Calculated properties

compound & symmetry & case & method & remark & total magnetic moment per atom [Bohr magnetons per atom] \\
\hline
Sr2FeO2Br2 & I4/mmm & - & LDA & - & 0.51 \\
C14 Laves phase Fe$_2$Ti & P6$_3$/mmc & - & PBEsol & doubtful & 0.90 \\
monoclinic PtVTe$_4$ & P2/m & +6.75% [100]/[010] shear strain & optB88-vdW & - & 0.27 \\
tetragonal Co$_2$SiGe & P4/mmm & - & PBEsol & - & 0.30 \\
orthorhombic CrCoO$_4$ & Pnma & +3% [001]/[100] shear strain & PBEsol & - & 0.13 \\
tetragonal NiFe$_2$ & I4/mmm & at 1.5 GPa & PBE & - & 1.88 \\
Hf3Co3Ge2Si & P-62m & - & MS2 & doubtful & 0.35 \\
cubic Ag$_3$V$_4$BaO$_{12}$ & Im-3 & - & r²SCAN & - & 0.05 \\